Calculated properties

Calculations on Hf0.5Zr0.5O2:Ti (Pca2₁, Ti on 6.25% of cation sites) (on a (111) polar-phase template at 0% epitaxial strain, in its own energetically favored orientation, one Hf15Zr15Ti2O64 quasirandom configuration) with DFT-PBEsol (remark: not checked against measurements) yield a shortest axis of the pseudocubic unit cell of 5.013 Å, an intermediate pseudocubic lattice constant of 5.039 Å and a longest pseudocubic lattice parameter of 5.235 Å.